- head-to-tail 90° domain wall on the (101) plane in Pca21 Hf<sub>0.5</sub>Zr<sub>0.5</sub>O<sub>2</sub>, a twin that exchanges a and c, by the operation (c,-b,a), cations ordered in planes that alternate along b: r²SCAN+rVV10 (remark: not checked against measurements) theoretical band gap (of a single domain, on the supercell's k-mesh) 4.56 eV, theoretical band gap (with the walls, on the supercell's k-mesh) 4.12 eV, valence band edge relative to a single domain's 0.31 eV, conduction band edge relative to a single domain's -0.13 eV, size of the potential step across the wall 0.13 eV
- tetragonal CuAl<sub>2</sub> [I4/mcm], free-standing (110) nanofilm (thickness 1.84 nm), 17 atomic layers, both faces Al-terminated and cut 1.35 Å above the next Al layer, with 4.9 O atoms/nm² adsorbed in an ordered layer on the top face, 300 K, current along [001], by projection on atomic spheres: r2SCAN meta-GGA share of the ballistic conductance (layer 12 from the top, Al) 2.8 %, share of the ballistic conductance (layer 13 from the top, Al) 5.6 %, share of the ballistic conductance (layer 14 from the top, Al) 2.4 %, share of the ballistic conductance (layer 15 from the top, Cu) 13.3 %, share of the ballistic conductance (layer 16 from the top, Al) 2.3 %, share of the ballistic conductance (layer 17 from the top, Al) 5.8 %
- amorphous SiO<sub>2</sub> with a surface OH density of 4.1 nm⁻², cell's unreacted O-H bonds (2, held in place) around the step O-H* + O-Hf(C5H5)(NMe2)2* → (O)2Hf(C5H5)(NMe2)* + HNMe2 (earlier: HfCp(NMe2)3 binds at O-H and loses NMe2 as HNMe2), 1.5 nm² cell: PBEsol Born charges (remark: not checked against measurements; one small patch, and a learned potential made the glass; the product may have lower forms; rough, from few k-points) summed infrared intensity of their stretches (after the step, field normal to the surface) 30 km/mol
- cubic MgAg<sub>2</sub>In [Fm-3m], (111) top surface, current in that plane and perpendicular to [10-1], single crystal with fully diffuse surfaces: r²SCAN + a Boltzmann size-effect model (remark: not checked against measurements; its bulk resistivity comes from a calculation that missed its lab check; the lattice has imaginary phonons at 295 K in one or more functionals) thin-film resistivity at 295 K (5 nm thick) 19.1 μΩ cm, thin-film resistivity at 295 K (10 nm thick) 12.8 μΩ cm, thin-film resistivity at 295 K (20 nm thick) 9.32 μΩ cm
- InGaZnO<sub>4</sub> in the amorphous phase, In atom (neighbours O at 2.09, 2.12, 2.13, 2.18 and 2.27 Å; nearest metal Ga at 3.06 Å; 4.82 Å from the defect) at an O vacancy (charge +1; the missing O was bonded to 3 In and 1 Zn; nearest metals In at 1.8 Å, Zn at 1.9 Å, In at 2.5 Å, In at 2.6 Å and Ga at 3.5 Å): LAK on r²SCAN geometries (remark: not checked against measurements; a learned potential made the glass; the isotropic part lacks core polarization; this form is never the stable one in HSE06) isotropic ¹¹⁵In hyperfine coupling 39.0 MHz, principal ¹¹⁵In hyperfine value (smallest in size) 37.4 MHz, principal ¹¹⁵In hyperfine value (middle in size) 37.7 MHz, principal ¹¹⁵In hyperfine value (largest in size) 42.0 MHz
- RhCl(CO)<sub>2</sub>* dissociation into RhCl(CO)* and CO* on Cl-precovered Rh(111) (3.0 Cl/nm²), 1.01 nm² cell: RPBE//rev-vdW-DF2 activation barrier from the adsorbed reactant 0.17 eV, reverse activation barrier from the separately adsorbed products 0.72 eV, energy of the transition state relative to the gas-phase reactant -1.48 eV, energy of the transition state less that on the clean surface, both relative to the gas 0.19 eV
- Ru(0001)-(1×1)-H with H in all fcc hollows, N atom (in C8H25MoN4; bonded to H, 2 C and Mo) of reacted Mo(NMe2)4 (turned into C8H25MoN4 (with H from the slab, on Ru)), coverage 0.99 per nm²: r²SCAN ΔSCF on r²SCAN+rVV10 geometries (remark: its lab check passed, but had no case like this; other products may be lower) core-level N 1s binding energy (from the Fermi level, calibrated to one measured line) 399.59 eV
- SiBr(a) → Br(a) + Si(a) dissociation step on the Si-terminated (112) facet of tetragonal WSi<sub>2</sub>: harmonic transition-state theory on rev-vdW-DF2 (remark: this method missed its lab check on barriers) log10 of the forward rate constant in s⁻¹ (200 °C) 10.5, log10 of the forward rate constant in s⁻¹ (300 °C) 10.9, log10 of the forward rate constant in s⁻¹ (400 °C) 11.1, log10 of the backward rate constant in s⁻¹ (300 °C, per site at unit coverages) 5.3
- amorphous indium zinc oxide with an atomic In:Zn ratio of 2:1, Zn atom (bonded to 4 O at 1.91 to 2.08 Å), defect-free, quenched sample 2: r²SCAN with semicore states (remark: such values missed their lab check; a learned potential made the glass; the sign means little, as η is near 1) quadrupole coupling C_Q of ⁶⁷Zn -16.8 MHz
- N on O's site in amorphous In-Zn oxide (In:Zn = 1:5), at an O site originally bonded to Zn at 1.96 Å, Zn at 1.98 Å, Zn at 2.00 Å, In at 2.23 Å, Fermi level at the conduction band minimum, against ½N2 and ½O2: DD-PBE0 (remark: a learned potential made the glass; not checked against measurements, and a related check on crystals missed; a single hole may be bound too weakly; one site in one model) formation energy (charge 0) 4.65 eV
- gaseous SnCl4(NHMe2), name: tetrachloro(dimethylamine)tin: binary-encounter-Bethe (BEB) theory on Hartree-Fock orbitals with an ωB97M-V threshold (remark: not checked against measurements) electron-impact ionization rate coefficient (Maxwellian electrons, kT = 2 eV) 3.6e-16 m³/s, electron-impact ionization rate coefficient (Maxwellian electrons, kT = 3 eV) 3.6e-15 m³/s, electron-impact ionization rate coefficient (Maxwellian electrons, kT = 5 eV) 2.7e-14 m³/s, electron-impact ionization rate coefficient (Maxwellian electrons, kT = 10 eV) 1.5e-13 m³/s
- model 3 of the SiO<sub>2</sub>/Si(001) interface, O atom (bonded to 2 Si at 1.63 to 1.64 Å with an angle of 131°; 3.5 Å from the defect's centre; 1.7 Å into the Si from the interface) at a Si dangling bond (backed by three Si, a model of the Pb1 centre) (charge -1; 0.7 Å into the Si from the interface) in a stack: r²SCAN ΔSCF on HSE06 geometries (remark: atoms' shifts narrowly missed their lab check; one small model of the interface) core-level O 1s binding-energy shift (relative to the same atom without the defect) -0.68 eV
- β-Si<sub>3</sub>N<sub>4</sub>(0001) with 6.0 NH<sub>2</sub>/nm² and 6.0 NH/nm², band of the symmetric C-H stretch of CH3 bonded to Si (2 modes per cell) at the reacting site after the step N-H* + SiMe3(NMe2) → N-SiMe2(NMe2)* + CH4, 1.5 nm² cell: DFT (PBEsol) (remark: such values missed their lab check in r2SCAN+rVV10; the product may have lower forms) harmonic wavenumber (intensity-weighted mean) 2939 cm-1
- wet-etch step in which aqueous H<sub>3</sub>PO<sub>4</sub> breaks the Si-N bond of SiH(NH<sub>2</sub>)<sub>2</sub>-NHSiH<sub>3</sub> (a cluster representing high-hydrogen-content nitride or polysilazane), 3 further explicit waters, etchant at 1 mol/L, associative path: r²SCAN-D4/SMD//B3LYP-D4 (remark: this method missed its lab check; the change with temperature is unreliable; probably overstates the barrier, as another protonated group would leave first; ωB97M-V's Si-N barriers are far below those from measured etch rates) log10 of the Eyring rate per bond in s⁻¹ (80 °C, 1 mol/L of etchant) 9.5, log10 of the Eyring rate per bond in s⁻¹ (160 °C, 1 mol/L of etchant) 9.5
- polar Pca2₁ ZrO<sub>2</sub> containing Sm on 6.25% of cation sites together with compensating O-site vacancies on 1.56% of O sites, stress-free, one quasi-random Zr30Sm2O63 cell: DFT-LDA (remark: not checked against measurements; 4f levels left out) theoretical band gap (counting any defect levels) 3.29 eV
- the reaction 7/2 IrSi(s) + Ir(acac)(CO)2(g) → 3/2 Ir3Si(s) + 2 SiO2(s) + 21/4 C(s) + 7/4 CH4(g), acac: acetylacetonate: r²SCAN+rVV10//rev-vdW-DF2 (remark: this method missed its lab check, putting depositions too far uphill) electronic reaction energy -10.62 eV, reaction free energy with each gas at 1 bar (200 °C) -10.26 eV, reaction free energy with each gas at 1 bar (300 °C) -10.17 eV, reaction free energy with each gas at 1 bar (400 °C) -10.08 eV
- amorphous In-Zn oxide (In:Zn = 1:3), O atom (neighbours Zn at 1.88 Å (which has 3 O), Zn at 1.94 Å (3 O), Zn at 1.94 Å (4 O), Zn at 2.07 Å (5 O); 2.75 Å from the defect) at an O vacancy holding one H (charge +1; as H on metal; the missing O was bonded to 2 In and 1 Zn; nearest metals Zn at 1.8 Å, In at 2.1 Å, Zn at 2.7 Å, In at 2.7 Å and Zn at 2.9 Å): r²SCAN ΔSCF (remark: not checked against measurements; a learned potential made the glass; includes a lasting rearrangement of the glass; without the cell's charged background, about 0.2 eV higher per unit of positive charge) core-level O 1s binding-energy shift (relative to its element's mean in the defect-free film) 0.38 eV
- O adatom on clean Re(0001), coverage 0.95 per nm²: r²SCAN+rVV10 deformation energy of the surface 0.18 eV, interaction energy of the deformed adsorbate and surface -6.92 eV, nonlocal dispersion term of the adsorption energy -0.13 eV, zero-point energy change on adsorption 0.08 eV, highest harmonic wavenumber of the adsorbate 536 cm-1
- clean Cu(111) surface, MoO2Cl2 adsorbed on a full inhibitor layer of acetylacetone (enol) (bound by Hacac → C5H7O2* + ½ H2; 2.7 per nm²), 1.48 nm² cell, gas at 10 Pa: transition-state theory on rev-vdW-DF2//r²SCAN+rVV10 (remark: not checked against measurements; the adsorbed precursor is ionized, so this holds only at about one per cell; with estimated vibrations) log10 of the equilibrium fractional coverage by the intact molecule, ignoring reactions (400 °C) -9.2
- wurtzite AlN with In on 16.7% of the cation sites, (0001) film at +3% biaxial strain, one quasi-random Al40In8N48 cell: DFT-LDA (remark: the same calculation in r2SCAN+rVV10 missed its lab check) optical permittivity perpendicular to c 5.00, optical permittivity along c 5.17
- zircon-type HfSiO<sub>4</sub>, point defect W<sub>i</sub>: r²SCAN with HSE06 band edges (remark: a lower state may be missing; spin-orbit coupling matters here, and is left out; less sure for a partly filled d or f shell; an unsure finite-size correction; the host's gap may be too narrow) transition level above valence band (+6/+5) 1.45 eV, transition level below conduction band (+6/+5) 5.80 eV, transition level above valence band (+5/+3) 2.56 eV, transition level below conduction band (+5/+3) 4.68 eV, transition level above valence band (+3/+2) 3.14 eV, transition level below conduction band (+3/+2) 4.11 eV
- cubic In<sub>2</sub>O<sub>3</sub>, N<sub>O</sub>–V<sub>In</sub> complex, in its lowest form at each charge: DD-r²SCAN (remark: its two charges lie on unlike sites or axes; not checked against measurements) transition level above valence band (+2/0) 2.67 eV, pressure coefficient of the transition level's height above the valence band (+2/0) -3 meV/GPa, pressure coefficient of the transition level's depth below the conduction band (+2/0) 39 meV/GPa
- an antiparallel bilayer of ZrSe2 in AbC AcB stacking, under a vertical pressure of 8 GPa, sites lettered from the bottom, anions in capitals: rev-vdW-DF2 (remark: not checked against measurements; sensitive to the choice of valence shells) interlayer spacing between the facing atomic planes 2.531 Å
- orthorhombic CaNiIn<sub>2</sub> [Cmcm], r2SCAN structure, axes a < c < b: r²SCAN + Boltzmann transport with a constant relaxation time (remark: this method missed its lab check on Hall coefficients for a constant mean free path; a component's sign depends on the scattering that is assumed) ordinary weak-field Hall coefficient at 295 K (negative if electron-like) (field along a) 0.875 ×10⁻¹⁰ m³/C, ordinary weak-field Hall coefficient at 295 K (negative if electron-like) (field along b) 3.08 ×10⁻¹⁰ m³/C, ordinary weak-field Hall coefficient at 295 K (negative if electron-like) (field along c) 0.064 ×10⁻¹⁰ m³/C, ordinary weak-field Hall coefficient at 295 K (negative if electron-like) (averaged over directions) 1.34 ×10⁻¹⁰ m³/C
- first transition state in the aqueous cleavage of the Si-F bond of Si(SiH3)3-F (a cluster model of silicon after a halogen's etch) by NH3, 3 further explicit waters, etchant at 1 mol/L, associative path; at this point: Si-N forms: ωB97M-V/SMD//B3LYP-D4 Si-F Wiberg bond order (bond to the leaving group) 0.57, intrinsic atomic orbital charge on the central Si 0.54 e, intrinsic atomic orbital charge on the leaving F -0.60 e
- cubic AlSb [F-43m], slip by 1/2[1-10] on the (111) plane, in the shuffle set, with 10×10²⁰ free holes per cm³: HSE06 on r²SCAN geometries (remark: not checked against measurements) unstable stacking fault energy (also relaxed sideways) 870 mJ/m²
- monoclinic HfO2(001) between TiN(111) electrodes, O atom (bonded to 1 Hf at 2.06 Å and 3 Ti at 2.12 to 2.19 Å; 1.2 Å outside the electrode's outer plane) in a stack: PBEsol ΔSCF on r²SCAN geometries (remark: atoms' shifts narrowly missed their lab check; one small model of the interface; the shift's zero is unsure by a few tenths of an eV) core-level O 1s binding-energy shift (relative to the mean line 3 to 5.5 Å from the metal in the monoclinic HfO2(001)) -0.20 eV, initial-state part of the O 1s shift (relative to the mean line 3 to 5.5 Å from the metal in the monoclinic HfO2(001)) 0.20 eV, final-state (screening) part of the O 1s shift (relative to the mean line 3 to 5.5 Å from the metal in the monoclinic HfO2(001)) -0.40 eV
- AlN, point defect Si<sub>N</sub>, in its lowest form at each charge: HSE06 hybrid DFT (remark: not checked against measurements) transition level above the valence band top at a hydrostatic volume change of -1.5% (0/-1) 2.941 eV, transition level above the valence band top at a hydrostatic volume change of +1.5% (0/-1) 2.874 eV, transition level above the valence band top at -2% biaxial strain in the (001) plane (0/-1) 3.271 eV, transition level above the valence band top at +2% biaxial strain in the (001) plane (0/-1) 2.733 eV, transition level above the valence band top at -1% strain under uniaxial stress along [100] in the most favourable orientation (0/-1) 3.027 eV, transition level above the valence band top at +1% strain under uniaxial stress along [100] in the most favourable orientation (0/-1) 2.882 eV
- unsupported 4-cation-layer slab model of the rutile (P42/mnm) TiO<sub>2</sub> (110) surface, in-plane lattice relaxed, with areas as cut, bare: PBEsol on r²SCAN+rVV10 geometries (remark: not checked against measurements; these methods wrongly put other TiO2 phases below rutile) energy relative to the bulk rutile (P42/mnm) phase 151.7 meV per cation
- α-Al<sub>2</sub>O<sub>3</sub>, Hf<sub>Al</sub>–H<sub>i</sub> complex, charge -1, C1 but nearly C3 symmetry, local vibrational mode: the 2nd highest of 3: PBEsol at r²SCAN's lattice harmonic wavenumber 1142 cm-1
- gas-phase reaction AlMeCl2(py) → AlMeCl2 + pyridine, py: pyridine: CCSD(T)//PBE0-D3(BJ) bond dissociation enthalpy at 298 K 147.2 kJ/mol
- the aqueous cleavage of the Si-H bond of SiH(GeH3)2-H (a cluster model of SiGe) by water, 3 further explicit waters, in pure water, direct path with no adduct: r²SCAN-D4/SMD//B3LYP-D4 (remark: this method missed its lab check) Gibbs energy barrier at 25 °C (largest rise from the reactants or any minimum reached first) 115.0 kJ/mol, log10 of the Eyring rate per bond in s⁻¹ (25 °C, in pure water) -7.3